compound; space group; case; theory; Seebeck coefficient at 900 K (doping 1e+18 per cm³) [μV/K]; Seebeck coefficient at 900 K (doping 1e+19 per cm³) [μV/K]; Seebeck coefficient at 900 K (doping 1e+20 per cm³) [μV/K]
CdMgSe2; R3m; conduction electrons; r²SCAN+SOC; -406; -217; -77